According to r2SCAN, Ti₅MnCo₆ (Cmmm) has an occupation n_3d per Ti atom of 2.9, a mean energy of the filled titanium 3d states measured from the Fermi level of -2.40 eV, an occupation n_3d per Mn atom of 5.6, a mean energy of the filled manganese 3d states measured from the Fermi level of -2.76 eV, an occupation n_3d per Co atom of 7.8 and a mean energy of the filled cobalt 3d states measured from the Fermi level of -2.55 eV.